First-principles data

r²SCAN ΔSCF on r²SCAN+rVV10 geometries predicts that a surface Ni atom (bonded to 4 Si, and to O of the adsorbate; 0.1 Å above the adsorbate-free surface's top heavy atom) beside intact adsorbed acetic acid on NiSi(010) (clean surface, Pnma indexing, b = shortest axis) (coverage 0.89 per nm²) (remark: its lab check passed, but had no case like this; the thin slab distorts; the surface is metastable, as it has a lower form; at best metastable, as a reacted form is lower) has a Ni 2p3/2 core-level shift with respect to the substrate line of -0.96 eV, a Ni 2p3/2 CLS in the initial-state approximation, relative to the substrate peak of -0.90 eV and a Ni 2p3/2 core-level shift from the substrate line (final-state part only) of -0.06 eV.